DFT results

formula, symmetry, system, method, DOS within ~0.4 eV of EF [states/eV per atom]
W₂Cr₂CN₃, "P6̄m2, No. 187", "point defect B_C, site fraction 1/4", optB86b-vdW, 0.548